Relaxed structures from a DFT study of the reaction O-H* + SbI3 → O-SbI2* + HI (first ligand exchange) on α-cristobalite SiO2(101) with 4.9 single silanols per nm²

They can include metastable forms and reference structures, such as a clean host or a free molecule. Learned potentials proposed many of the starting structures, and made any amorphous part.

A slab (H16I3O64SbSi32), relaxed in r2SCAN+rVV10 with the first 40 atoms held:
116
Lattice="12.8567 0 0 -2.0524 12.6918 0 0 0 27.5" pbc="T T F"
H 7.08 2.814 6
H 3.353 5.987 6
H -0.375 9.16 6
H 8.755 12.333 6
H 1.73 0.184 6.474
H 10.859 3.357 6.474
H 7.132 6.53 6.474
H 3.405 9.703 6.474
O 5.86 1.102 7.332
O 2.133 4.275 7.332
O 11.262 7.448 7.332
O 7.535 10.621 7.332
Si 6.589 2.542 7.355
Si 2.862 5.715 7.355
Si -0.866 8.888 7.355
Si 8.264 12.061 7.355
Si 2.254 0.295 7.843
O 9.267 0.518 7.773
Si 11.383 3.467 7.843
O 5.539 3.691 7.773
Si 7.656 6.64 7.843
O 1.812 6.864 7.773
Si 3.929 9.813 7.843
O 10.941 10.037 7.773
O 0 2.816 7.898
O 9.129 5.989 7.898
O 5.402 9.162 7.898
O 1.675 12.335 7.898
Si 5.232 0.017 8.345
O 2.383 1.84 8.29
Si 1.505 3.19 8.345
O 11.512 5.013 8.29
Si 10.634 6.363 8.345
O 7.785 8.186 8.29
Si 6.907 9.536 8.345
O 4.058 11.358 8.29
O 7.806 2.577 8.414
O 4.078 5.75 8.414
O 0.351 8.923 8.414
O 9.481 12.096 8.414
Si 9.099 1.717 8.847
Si 1.651 8.062 8.85
Si 10.783 11.241 8.845
O 10.407 2.668 8.865
Si 5.38 4.892 8.85
O 6.68 5.85 8.863
O 2.95 9.022 8.864
O -0.774 12.197 8.864
O 5.246 0.664 9.824
O 1.538 3.815 9.833
O 10.636 7 9.831
O 6.94 10.18 9.823
O 8.855 1.119 10.325
O 5.205 4.312 10.345
O 1.466 7.455 10.335
O 10.618 10.664 10.345
O 5.491 8.518 11.234
Si 4.607 0.45 11.285
O 0.066 2.205 11.282
Si 0.889 3.598 11.291
O 9.256 5.351 11.323
Si 10.019 6.777 11.306
Si 6.28 9.93 11.27
O 1.774 11.721 11.288
O 3.602 1.658 11.639
O -0.106 4.824 11.619
O 5.261 11.135 11.613
O 9.016 7.992 11.671
Si 9.393 1.311 11.837
Si 5.723 4.528 11.865
Si 1.983 7.675 11.854
Si -1.756 10.907 11.866
O 10.857 0.644 11.97
O 7.182 3.884 12.09
O 3.454 7.059 12.082
O -0.288 10.294 12.15
O 9.56 2.873 12.201
O 5.859 6.097 12.224
O 2.105 9.254 12.167
Si 12.354 1.125 12.338
O -1.652 12.474 12.25
O 5.787 0.459 12.391
O 2.043 3.592 12.423
Si 8.726 4.247 12.393
O 11.214 6.818 12.395
Si 4.994 7.451 12.353
O 7.435 9.938 12.4
Si 1.278 10.617 12.36
O 8.376 0.547 12.841
Si 3.395 2.786 12.792
O 4.666 3.786 12.835
Si -0.335 5.946 12.766
O 0.948 6.929 12.845
Si 8.787 9.142 12.793
O 10.051 10.158 12.839
Si 5.036 12.264 12.752
O 12.454 1.837 13.795
O 5.182 8.113 13.829
O 8.887 4.804 13.904
O 1.504 11.175 13.88
O 3.147 2.122 14.248
H 9.784 4.94 14.23
O -0.679 5.242 14.192
H 2.415 11.257 14.198
O 4.651 11.563 14.172
H 6.035 7.973 14.257
O 8.503 8.529 14.265
H -0.238 4.41 14.393
H 5.102 10.745 14.408
H 12.061 1.382 14.555
H 3.901 1.861 14.779
H 9.258 8.384 14.848
Sb -0.858 11.555 15.391
I -0.921 8.842 15.895
I 9.501 12.228 16.441
I 0.768 12.347 17.436

A slab (H16I3O64SbSi32), relaxed in r2SCAN+rVV10 with the first 40 atoms held:
116
Lattice="12.8567 0 0 -2.0524 12.6918 0 0 0 27.5" pbc="T T F"
H 7.08 2.814 6
H 3.353 5.987 6
H -0.375 9.16 6
H 8.755 12.333 6
H 1.73 0.184 6.474
H 10.859 3.357 6.474
H 7.132 6.53 6.474
H 3.405 9.703 6.474
O 5.86 1.102 7.332
O 2.133 4.275 7.332
O 11.262 7.448 7.332
O 7.535 10.621 7.332
Si 6.589 2.542 7.355
Si 2.862 5.715 7.355
Si -0.866 8.888 7.355
Si 8.264 12.061 7.355
Si 2.254 0.295 7.843
O 9.267 0.518 7.773
Si 11.383 3.467 7.843
O 5.539 3.691 7.773
Si 7.656 6.64 7.843
O 1.812 6.864 7.773
Si 3.929 9.813 7.843
O 10.941 10.037 7.773
O 0 2.816 7.898
O 9.129 5.989 7.898
O 5.402 9.162 7.898
O 1.675 12.335 7.898
Si 5.232 0.017 8.345
O 2.383 1.84 8.29
Si 1.505 3.19 8.345
O 11.512 5.013 8.29
Si 10.634 6.363 8.345
O 7.785 8.186 8.29
Si 6.907 9.536 8.345
O 4.058 11.358 8.29
O 7.806 2.577 8.414
O 4.078 5.75 8.414
O 0.351 8.923 8.414
O 9.481 12.096 8.414
Si 9.097 1.718 8.845
Si 5.383 4.896 8.845
O 10.41 2.664 8.868
O 6.682 5.853 8.862
Si 1.651 8.064 8.855
O 2.951 9.022 8.863
Si 10.777 11.237 8.853
O -0.775 12.192 8.866
O 5.232 0.639 9.838
O 1.529 3.786 9.85
O 10.673 7.007 9.821
O 6.96 10.194 9.812
O 8.815 1.142 10.326
O 5.232 4.323 10.345
O 10.569 10.666 10.35
O 1.475 7.478 10.351
O 9.341 5.246 11.225
O 5.501 8.505 11.173
Si 6.295 9.913 11.247
Si 4.635 0.393 11.316
O 0.165 2.099 11.327
Si 0.924 3.531 11.325
Si 10.049 6.703 11.273
O 1.788 11.675 11.326
O 8.977 7.852 11.641
O 5.272 11.103 11.605
O 3.639 1.605 11.709
O -0.104 4.72 11.689
Si 9.385 1.276 11.829
O 10.853 0.604 11.865
Si 5.767 4.567 11.854
Si 1.984 7.667 11.879
Si 11.064 10.807 11.884
O 7.223 3.924 12.095
O 3.468 7.066 12.089
O -0.307 10.21 12.054
O 5.892 6.132 12.221
Si 12.336 1.032 12.325
O 9.564 2.82 12.268
Si 5.007 7.477 12.329
O 2.085 9.23 12.268
O -1.705 12.359 12.346
O 5.829 0.412 12.402
O 2.101 3.561 12.437
Si 8.782 4.231 12.365
O 11.226 6.752 12.379
O 7.457 9.893 12.371
Si 1.222 10.589 12.39
O 8.408 0.491 12.848
Si 3.48 2.79 12.792
O 4.703 3.837 12.819
Si -0.326 5.89 12.792
O 0.967 6.861 12.843
Si 8.754 9.008 12.756
O 10.049 9.973 12.824
Si 5.065 12.205 12.775
O 12.324 1.745 13.792
O 9.007 4.912 13.827
O 5.215 8.187 13.783
O 1.29 11.189 13.899
H 6.112 8.136 14.144
H 9.911 4.888 14.173
O -0.716 5.267 14.239
O 8.369 8.33 14.185
O 4.743 11.473 14.185
O 3.42 2.112 14.275
H 4.994 10.546 14.272
H 2.15 11.293 14.324
H 8.769 7.48 14.398
H 11.728 1.376 14.458
H -0.154 4.603 14.659
H 3.537 2.711 15.021
Sb 1.502 0.433 15.55
I 9.916 11.937 16.348
I 1.078 2.929 16.752
I 1.159 12.157 17.46

A slab (H16I3O64SbSi32), relaxed in r2SCAN+rVV10 with the first 40 atoms held:
116
Lattice="12.8567 0 0 -2.0524 12.6918 0 0 0 27.5" pbc="T T F"
H 7.08 2.814 6
H 3.353 5.987 6
H -0.375 9.16 6
H 8.755 12.333 6
H 1.73 0.184 6.474
H 10.859 3.357 6.474
H 7.132 6.53 6.474
H 3.405 9.703 6.474
O 5.86 1.102 7.332
O 2.133 4.275 7.332
O 11.262 7.448 7.332
O 7.535 10.621 7.332
Si 6.589 2.542 7.355
Si 2.862 5.715 7.355
Si -0.866 8.888 7.355
Si 8.264 12.061 7.355
Si 2.254 0.295 7.843
O 9.267 0.518 7.773
Si 11.383 3.467 7.843
O 5.539 3.691 7.773
Si 7.656 6.64 7.843
O 1.812 6.864 7.773
Si 3.929 9.813 7.843
O 10.941 10.037 7.773
O 0 2.816 7.898
O 9.129 5.989 7.898
O 5.402 9.162 7.898
O 1.675 12.335 7.898
Si 5.232 0.017 8.345
O 2.383 1.84 8.29
Si 1.505 3.19 8.345
O 11.512 5.013 8.29
Si 10.634 6.363 8.345
O 7.785 8.186 8.29
Si 6.907 9.536 8.345
O 4.058 11.358 8.29
O 7.806 2.577 8.414
O 4.078 5.75 8.414
O 0.351 8.923 8.414
O 9.481 12.096 8.414
Si 9.097 1.718 8.844
Si 5.383 4.895 8.844
O 10.409 2.665 8.867
O 6.681 5.852 8.862
Si 1.652 8.064 8.855
O 2.952 9.022 8.863
Si 10.778 11.238 8.851
O -0.775 12.193 8.866
O 5.244 0.639 9.835
O 1.542 3.793 9.846
O 10.661 6.995 9.831
O 6.947 10.195 9.813
O 8.815 1.146 10.325
O 5.225 4.308 10.337
O 10.575 10.662 10.346
O 1.481 7.481 10.353
O 5.516 8.502 11.197
Si 4.64 0.411 11.311
O 0.112 2.134 11.294
Si 0.916 3.54 11.309
O 9.324 5.264 11.268
Si 10.048 6.712 11.295
Si 6.295 9.919 11.257
O 1.804 11.688 11.339
O 5.268 11.106 11.623
O 3.642 1.629 11.672
O -0.093 4.748 11.667
O 9.004 7.882 11.679
O 10.868 0.599 11.838
Si 9.402 1.274 11.821
Si 5.77 4.538 11.844
Si 2.006 7.676 11.877
Si 11.092 10.824 11.871
O -0.286 10.209 12.035
O 7.224 3.878 12.071
O 3.483 7.061 12.083
O 5.903 6.104 12.201
Si 12.35 1.029 12.301
O 9.598 2.821 12.261
Si 5.027 7.453 12.336
O 2.108 9.239 12.262
O -1.66 12.384 12.301
O 5.833 0.442 12.402
O 2.074 3.538 12.442
Si 8.772 4.211 12.376
O 11.231 6.742 12.4
O 7.466 9.914 12.369
Si 1.238 10.593 12.395
O 8.42 0.499 12.84
Si 3.464 2.789 12.788
O 4.71 3.81 12.818
Si -0.301 5.902 12.787
O 0.984 6.877 12.848
Si 8.775 9.059 12.773
O 10.071 10.02 12.83
Si 5.066 12.228 12.776
O 12.377 1.574 13.834
O 5.234 8.127 13.803
O 8.942 4.84 13.863
O 1.28 11.18 13.907
H 11.963 2.406 14.081
H 9.831 4.863 14.235
O -0.658 5.232 14.227
H 6.124 8.063 14.176
O 8.382 8.442 14.225
O 4.72 11.535 14.199
O 3.319 2.168 14.283
H 5.079 10.662 14.384
H 2.126 11.291 14.357
H 8.983 7.829 14.654
H 4.101 2.101 14.841
H 0.024 4.839 14.786
Sb 1.493 0.474 15.624
I 0.705 2.866 16.838
I 10.563 11.455 16.908
I 3.774 0.08 17.153

A slab (H16I3O64SbSi32), relaxed in r2SCAN+rVV10 with the first 40 atoms held:
116
Lattice="12.8567 0 0 -2.0524 12.6918 0 0 0 27.5" pbc="T T F"
H 7.08 2.814 6
H 3.353 5.987 6
H -0.375 9.16 6
H 8.755 12.333 6
H 1.73 0.184 6.474
H 10.859 3.357 6.474
H 7.132 6.53 6.474
H 3.405 9.703 6.474
O 5.86 1.102 7.332
O 2.133 4.275 7.332
O 11.262 7.448 7.332
O 7.535 10.621 7.332
Si 6.589 2.542 7.355
Si 2.862 5.715 7.355
Si -0.866 8.888 7.355
Si 8.264 12.061 7.355
Si 2.254 0.294 7.843
O 9.266 0.518 7.774
Si 11.383 3.467 7.843
O 5.539 3.691 7.774
Si 7.656 6.64 7.843
O 1.812 6.864 7.774
Si 3.929 9.813 7.843
O 10.942 10.037 7.774
O 0 2.816 7.898
O 9.129 5.989 7.898
O 5.402 9.162 7.898
O 1.675 12.335 7.898
Si 5.232 0.017 8.345
O 2.383 1.84 8.29
Si 1.505 3.19 8.345
O 11.512 5.013 8.29
Si 10.634 6.363 8.345
O 7.785 8.186 8.29
Si 6.907 9.536 8.345
O 4.058 11.358 8.29
O 7.806 2.577 8.414
O 4.078 5.75 8.414
O 0.351 8.923 8.414
O 9.48 12.096 8.414
Si 9.105 1.721 8.841
Si 10.777 11.24 8.847
O 10.409 2.673 8.865
Si 5.379 4.893 8.855
O 6.68 5.849 8.862
Si 1.649 8.065 8.856
O 2.953 9.019 8.864
O -0.773 12.189 8.866
O 5.265 0.619 9.845
O 1.544 3.807 9.835
O 10.658 6.999 9.829
O 6.924 10.178 9.824
O 8.897 1.127 10.324
O 10.546 10.672 10.34
O 5.205 4.323 10.354
O 1.447 7.509 10.361
O 9.257 5.296 11.243
O 5.508 8.471 11.23
Si 4.632 0.374 11.306
O 0.124 2.135 11.273
Si 0.919 3.547 11.297
Si 10.023 6.719 11.282
Si 6.268 9.896 11.265
O 1.783 11.653 11.301
O -0.11 4.746 11.635
O 5.235 11.08 11.635
O 3.626 1.582 11.654
O 8.988 7.903 11.653
Si 9.439 1.321 11.831
Si 5.707 4.514 11.885
Si 1.946 7.676 11.894
Si 11.067 10.839 11.859
O 10.899 0.656 12.007
O -0.329 10.172 12.009
O 7.182 3.892 12.093
O 3.425 7.065 12.076
O 9.574 2.876 12.225
O 5.819 6.078 12.283
O 2.042 9.231 12.337
O -1.644 12.387 12.3
O 5.794 0.359 12.435
Si 12.424 1.076 12.361
O 2.085 3.562 12.413
Si 8.729 4.246 12.367
O 11.193 6.741 12.398
Si 4.963 7.442 12.367
O 7.446 9.919 12.374
Si 1.186 10.599 12.368
O 8.408 0.54 12.799
Si 3.414 2.715 12.8
O 4.668 3.736 12.837
Si -0.35 5.873 12.772
Si 8.761 9.062 12.753
O 10.035 10.054 12.826
Si 5.092 12.23 12.769
O 0.921 6.872 12.852
O 12.56 1.804 13.805
O 8.937 4.891 13.844
O 5.098 8.149 13.826
O 1.302 11.346 13.815
O 3.2 2.033 14.248
H 9.824 4.812 14.217
O -0.699 5.172 14.197
O 8.404 8.459 14.221
H 3.407 1.097 14.332
H 5.963 8.129 14.255
O 5.085 11.578 14.26
H -0.269 4.334 14.399
H 4.661 10.723 14.39
H -0.165 1.25 14.587
H 8.924 7.732 14.575
H 0.875 10.933 14.57
Sb 7.893 11.737 15.337
I 9.27 1.538 16.225
I 10.55 11.78 16.245
I 6.811 10.198 17.315

A slab (H16O64Si32), relaxed in r2SCAN+rVV10 with the first 40 atoms held:
112
Lattice="12.8567 0 0 -2.0524 12.6918 0 0 0 27.5" pbc="T T F"
H 7.08 2.814 6
H 3.353 5.987 6
H -0.375 9.16 6
H 8.755 12.333 6
H 1.73 0.184 6.474
H 10.859 3.357 6.474
H 7.132 6.53 6.474
H 3.405 9.703 6.474
O 5.86 1.102 7.332
O 2.133 4.275 7.332
O 11.262 7.448 7.332
O 7.535 10.621 7.332
Si 6.589 2.542 7.355
Si 2.862 5.715 7.355
Si -0.866 8.888 7.355
Si 8.264 12.061 7.355
Si 2.254 0.294 7.843
O 9.266 0.518 7.774
Si 11.383 3.467 7.843
O 5.539 3.691 7.774
Si 7.656 6.64 7.843
O 1.812 6.864 7.774
Si 3.929 9.813 7.843
O 10.942 10.037 7.774
O 0 2.816 7.898
O 9.129 5.989 7.898
O 5.402 9.162 7.898
O 1.675 12.335 7.898
Si 5.232 0.017 8.345
O 2.383 1.84 8.29
Si 1.505 3.19 8.345
O 11.512 5.013 8.29
Si 10.634 6.363 8.345
O 7.785 8.186 8.29
Si 6.907 9.536 8.345
O 4.058 11.358 8.29
O 7.806 2.577 8.414
O 4.078 5.75 8.414
O 0.351 8.923 8.414
O 9.48 12.096 8.414
Si 9.103 1.72 8.848
Si 10.779 11.239 8.847
O 10.409 2.671 8.866
Si 5.376 4.892 8.851
O 6.681 5.845 8.864
Si 1.65 8.065 8.852
O 2.954 9.019 8.864
O -0.775 12.194 8.866
O 5.282 0.653 9.823
O 1.51 3.814 9.836
O 10.677 6.999 9.825
O 6.935 10.158 9.837
O 8.893 1.145 10.341
O 5.171 4.317 10.345
O 1.45 7.5 10.35
O 10.575 10.661 10.342
O 1.792 11.68 11.25
Si 4.653 0.391 11.28
O 0.152 2.159 11.348
Si 0.916 3.587 11.318
O 9.277 5.303 11.256
Si 10.049 6.725 11.279
O 5.546 8.463 11.276
Si 6.307 9.89 11.298
O 3.64 1.596 11.632
O 9.005 7.91 11.625
O -0.105 4.779 11.688
O 5.296 11.087 11.674
Si 9.433 1.312 11.856
Si 5.72 4.487 11.858
Si 1.987 7.686 11.867
Si -1.734 10.835 11.853
O 10.904 0.655 11.994
O 7.196 3.851 11.994
O 3.448 7.023 12.022
O -0.264 10.201 12.013
O 9.577 2.866 12.279
Si 8.724 4.234 12.346
O 5.847 6.045 12.275
O 2.125 9.247 12.268
Si 1.267 10.608 12.349
O -1.623 12.389 12.284
O 5.818 0.38 12.395
Si 12.421 1.061 12.37
O 2.124 3.611 12.39
O 11.211 6.761 12.396
Si 4.974 7.406 12.369
O 7.485 9.872 12.414
O 8.426 0.532 12.842
Si 3.425 2.729 12.766
O 4.718 3.695 12.847
Si -0.31 5.936 12.812
Si 8.83 9.051 12.755
O 10.101 10.047 12.835
Si 5.093 12.238 12.805
O 0.958 6.93 12.851
O 8.943 4.826 13.847
O 1.48 11.21 13.845
O 12.553 1.718 13.856
O 5.03 8.037 13.861
H 8.615 5.711 14.038
H 1.267 12.136 14.01
O 3.177 1.958 14.179
H 5.873 8.335 14.213
O 8.615 8.312 14.197
O -0.481 5.329 14.301
O 4.943 11.615 14.288
H 11.566 4.837 14.465
H 4.12 11.157 14.482
H 12.124 1.263 14.584
H 2.396 2.232 14.668
H 9.252 8.501 14.888

A slab (H15I2O64SbSi32), relaxed in r2SCAN+rVV10 with the first 40 atoms held:
114
Lattice="12.8567 0 0 -2.0524 12.6918 0 0 0 27.5" pbc="T T F"
H 7.08 2.814 6
H 3.353 5.987 6
H -0.375 9.16 6
H 8.755 12.333 6
H 1.73 0.184 6.474
H 10.859 3.357 6.474
H 7.132 6.53 6.474
H 3.405 9.703 6.474
O 5.86 1.102 7.332
O 2.133 4.275 7.332
O 11.262 7.448 7.332
O 7.535 10.621 7.332
Si 6.589 2.542 7.355
Si 2.862 5.715 7.355
Si -0.866 8.888 7.355
Si 8.264 12.061 7.355
Si 2.254 0.295 7.843
O 9.267 0.518 7.773
Si 11.383 3.467 7.843
O 5.539 3.691 7.773
Si 7.656 6.64 7.843
O 1.812 6.864 7.773
Si 3.929 9.813 7.843
O 10.941 10.037 7.773
O 0 2.816 7.898
O 9.129 5.989 7.898
O 5.402 9.162 7.898
O 1.675 12.335 7.898
Si 5.232 0.017 8.345
O 2.383 1.84 8.29
Si 1.505 3.19 8.345
O 11.512 5.013 8.29
Si 10.634 6.363 8.345
O 7.785 8.186 8.29
Si 6.907 9.536 8.345
O 4.058 11.358 8.29
O 7.806 2.577 8.414
O 4.078 5.75 8.414
O 0.351 8.923 8.414
O 9.481 12.096 8.414
Si 10.774 11.236 8.849
Si 9.104 1.719 8.851
O 10.409 2.672 8.865
Si 5.38 4.894 8.851
O 6.682 5.849 8.863
Si 1.651 8.066 8.857
O 2.953 9.02 8.862
O -0.776 12.189 8.867
O 5.256 0.656 9.829
O 1.522 3.792 9.843
O 10.669 7.005 9.822
O 6.939 10.182 9.82
O 8.898 1.147 10.348
O 10.526 10.657 10.335
O 5.201 4.328 10.353
O 1.47 7.508 10.364
O 9.279 5.281 11.221
O 5.501 8.483 11.206
O 1.747 11.67 11.203
Si 4.589 0.391 11.273
O 0.074 2.15 11.318
Si 0.879 3.557 11.3
Si 10.013 6.724 11.263
Si 6.277 9.904 11.257
O 3.589 1.603 11.642
O -0.124 4.776 11.634
O 8.956 7.894 11.606
O 5.244 11.092 11.61
Si 9.393 1.316 11.879
Si 5.701 4.532 11.88
Si 1.947 7.716 11.902
Si 11.047 10.809 11.858
O -0.332 10.182 11.977
O 10.859 0.672 12.076
O 7.177 3.925 12.106
O 3.423 7.109 12.136
O 9.531 2.872 12.295
O 5.8 6.093 12.281
O 2.051 9.279 12.3
Si 1.178 10.638 12.324
O -1.688 12.364 12.288
O 5.749 0.374 12.406
Si 12.397 1.055 12.385
O 2.047 3.569 12.421
Si 8.726 4.269 12.368
O 11.172 6.769 12.389
Si 4.972 7.475 12.369
O 7.441 9.916 12.38
Si 8.742 9.028 12.747
O 8.341 0.533 12.829
Si 3.396 2.745 12.778
O 4.667 3.734 12.828
Si -0.362 5.917 12.763
O 0.907 6.911 12.846
O 10.03 10.003 12.826
Si 5.028 12.216 12.753
O 1.246 11.393 13.738
O 8.94 4.981 13.821
O 5.2 8.201 13.812
O -0.221 1.732 13.853
H 9.841 4.944 14.173
O -0.724 5.215 14.189
H 6.1 8.158 14.167
O 8.379 8.314 14.164
O 4.751 11.502 14.193
O 3.248 2.074 14.254
H 8.715 7.422 14.308
H 4.901 10.55 14.262
H -0.274 4.393 14.407
H -0.112 1.129 14.6
H 2.35 1.912 14.568
Sb 2.03 12.008 15.399
I 2.443 9.503 16.424
I -0.506 12.493 16.506

A slab (H15I2O64SbSi32), relaxed in r2SCAN+rVV10 with the first 40 atoms held:
114
Lattice="12.8567 0 0 -2.0524 12.6918 0 0 0 27.5" pbc="T T F"
H 7.08 2.814 6
H 3.353 5.987 6
H -0.375 9.16 6
H 8.755 12.333 6
H 1.73 0.184 6.474
H 10.859 3.357 6.474
H 7.132 6.53 6.474
H 3.405 9.703 6.474
O 5.86 1.102 7.332
O 2.133 4.275 7.332
O 11.262 7.448 7.332
O 7.535 10.621 7.332
Si 6.589 2.542 7.355
Si 2.862 5.715 7.355
Si -0.866 8.888 7.355
Si 8.264 12.061 7.355
Si 2.254 0.295 7.843
O 9.267 0.518 7.773
Si 11.383 3.467 7.843
O 5.539 3.691 7.773
Si 7.656 6.64 7.843
O 1.812 6.864 7.773
Si 3.929 9.813 7.843
O 10.941 10.037 7.773
O 0 2.816 7.898
O 9.129 5.989 7.898
O 5.402 9.162 7.898
O 1.675 12.335 7.898
Si 5.232 0.017 8.345
O 2.383 1.84 8.29
Si 1.505 3.19 8.345
O 11.512 5.013 8.29
Si 10.634 6.363 8.345
O 7.785 8.186 8.29
Si 6.907 9.536 8.345
O 4.058 11.358 8.29
O 7.806 2.577 8.414
O 4.078 5.75 8.414
O 0.351 8.923 8.414
O 9.481 12.096 8.414
Si 10.775 11.238 8.848
Si 9.109 1.721 8.85
O 10.408 2.678 8.862
Si 5.378 4.892 8.853
O 6.68 5.848 8.863
Si 1.649 8.064 8.853
O 2.952 9.02 8.865
O -0.773 12.186 8.867
O 5.245 0.632 9.841
O 1.535 3.829 9.824
O 10.674 7.013 9.817
O 6.92 10.165 9.829
O 10.525 10.665 10.337
O 8.944 1.154 10.351
O 5.192 4.319 10.352
O 1.452 7.493 10.353
O 0.138 2.112 11.233
O 9.211 5.334 11.197
Si 4.608 0.386 11.303
Si 0.883 3.551 11.267
Si 9.997 6.749 11.251
O 5.461 8.527 11.276
Si 6.265 9.937 11.284
O 1.768 11.657 11.278
O -0.161 4.734 11.611
O 8.975 7.948 11.588
O 5.271 11.16 11.619
O 3.595 1.593 11.659
Si 9.429 1.376 11.881
Si 5.682 4.526 11.883
Si 1.922 7.67 11.891
Si 11.029 10.829 11.862
O -0.358 10.171 12.006
O 10.898 0.757 12.133
O 7.158 3.922 12.113
O 3.4 7.073 12.123
O 9.552 2.943 12.254
O 5.789 6.094 12.259
O 2.018 9.232 12.309
Si 1.158 10.598 12.334
O -1.662 12.379 12.284
O 5.764 0.388 12.431
Si 12.452 1.094 12.38
O 2.045 3.588 12.389
Si 8.702 4.309 12.352
O 11.155 6.746 12.381
Si 4.941 7.461 12.384
O 7.435 9.93 12.396
Si -0.393 5.869 12.746
O 8.367 0.619 12.824
Si 3.37 2.744 12.781
O 4.646 3.735 12.839
O 0.882 6.862 12.832
Si 8.738 9.048 12.756
O 10.015 10.043 12.845
Si 5.076 12.276 12.786
O -0.163 1.785 13.836
O 8.916 5.027 13.801
O 1.31 11.319 13.791
O 5.102 8.11 13.872
H 0.746 1.765 14.169
O 2.995 2.105 14.225
H 9.809 4.963 14.169
O -0.749 5.161 14.168
H 8.688 7.378 14.248
H 5.997 8.171 14.237
O 8.41 8.298 14.159
O 4.972 11.573 14.224
H -0.387 4.282 14.33
H 0.676 11.136 14.488
H 3.611 1.512 14.677
Sb 3.85 10.49 15.387
I 2.798 12.677 16.756
I 5.901 9.877 17.081

A slab (H15I2O64SbSi32), relaxed in r2SCAN+rVV10 with the first 40 atoms held:
114
Lattice="12.8567 0 0 -2.0524 12.6918 0 0 0 27.5" pbc="T T F"
H 7.08 2.814 6
H 3.353 5.987 6
H -0.375 9.16 6
H 8.755 12.333 6
H 1.73 0.184 6.474
H 10.859 3.357 6.474
H 7.132 6.53 6.474
H 3.405 9.703 6.474
O 5.86 1.102 7.332
O 2.133 4.275 7.332
O 11.262 7.448 7.332
O 7.535 10.621 7.332
Si 6.589 2.542 7.355
Si 2.862 5.715 7.355
Si -0.866 8.888 7.355
Si 8.264 12.061 7.355
Si 2.254 0.295 7.843
O 9.267 0.518 7.773
Si 11.383 3.467 7.843
O 5.539 3.691 7.773
Si 7.656 6.64 7.843
O 1.812 6.864 7.773
Si 3.929 9.813 7.843
O 10.941 10.037 7.773
O 0 2.816 7.898
O 9.129 5.989 7.898
O 5.402 9.162 7.898
O 1.675 12.335 7.898
Si 5.232 0.017 8.345
O 2.383 1.84 8.29
Si 1.505 3.19 8.345
O 11.512 5.013 8.29
Si 10.634 6.363 8.345
O 7.785 8.186 8.29
Si 6.907 9.536 8.345
O 4.058 11.358 8.29
O 7.806 2.577 8.414
O 4.078 5.75 8.414
O 0.351 8.923 8.414
O 9.481 12.096 8.414
Si 10.78 11.239 8.849
Si 9.108 1.721 8.851
O 10.408 2.677 8.863
Si 5.377 4.891 8.855
O 6.679 5.848 8.865
Si 1.645 8.065 8.85
O 2.955 9.013 8.867
O -0.773 12.192 8.864
O 5.258 0.631 9.835
O 1.547 3.839 9.818
O 10.655 7.01 9.821
O 6.935 10.136 9.845
O 1.398 7.507 10.346
O 10.57 10.672 10.344
O 8.935 1.156 10.353
O 5.183 4.319 10.354
O 0.129 2.13 11.203
O 9.196 5.34 11.218
Si 4.621 0.368 11.291
Si 0.887 3.56 11.256
Si 9.993 6.75 11.265
O 5.494 8.506 11.323
Si 6.296 9.915 11.308
O 1.799 11.634 11.285
O 3.588 1.564 11.626
O -0.157 4.74 11.6
O 8.981 7.955 11.625
O 5.301 11.144 11.629
Si 9.435 1.375 11.879
Si 5.662 4.504 11.892
Si 1.901 7.651 11.874
Si 11.088 10.863 11.866
O 3.374 7.002 12.006
O -0.302 10.216 12.037
O 10.907 0.76 12.113
O 7.143 3.909 12.112
O 9.541 2.942 12.26
O 5.752 6.066 12.301
O 2.047 9.195 12.337
O -1.626 12.422 12.265
O 5.794 0.41 12.402
Si 12.458 1.114 12.357
O 2.046 3.576 12.384
Si 8.683 4.305 12.362
O 11.16 6.738 12.382
Si 4.888 7.427 12.361
O 7.454 9.918 12.442
Si 1.227 10.59 12.388
O 8.397 0.594 12.835
Si 3.356 2.702 12.756
O 4.63 3.695 12.839
Si -0.394 5.857 12.75
O 0.885 6.846 12.841
Si 8.801 9.072 12.788
O 10.043 10.104 12.832
Si 5.083 12.276 12.772
O -0.178 1.827 13.808
O 8.869 5.012 13.819
O 4.991 8.12 13.835
O 1.375 11.303 13.843
H 0.721 1.775 14.165
O 2.994 1.996 14.178
H 9.765 5.004 14.181
O -0.742 5.125 14.161
O 8.649 8.384 14.244
O 4.853 11.583 14.207
H -0.442 4.215 14.271
H 8.519 7.43 14.275
H 3.384 1.132 14.355
H 4.355 7.856 14.51
H 1.904 10.862 14.52
Sb 5.819 10.499 15.507
I 3.428 9.577 16.605
I 6.309 12.575 17.219
